DFT results

crystal & space group & method & N(E) within ~0.4 eV of E_F [states/eV per atom] \\
\hline
HfGe & Pnma & AM05 & 0.273 \\